Calculated properties

Ir(CH2CHCH2)3 on Ir(211) with 2.2 preadsorbed CH2CHCH2 per nm², simulation cell of 1.82 nm² in the surface plane / optB88-vdW//rev-vdW-DF2 (remark: a rough estimate, and no saddle; the path's top lies elsewhere) / molecular penetration barrier of the covering layer, gas-phase reference 0.91 eV
MoBr4 on CH3-precovered (6.5 nm⁻²) Si-terminated tetragonal MoSi2(112), simulation cell of 1.24 nm² in the surface plane / RPBE//rev-vdW-DF2 (remark: the layer has a lower arrangement that the search missed; may include a further rebuilding of the surface; a rough estimate, and no saddle; the path's top lies elsewhere) / molecular penetration barrier of the covering layer, gas-phase reference 2.19 eV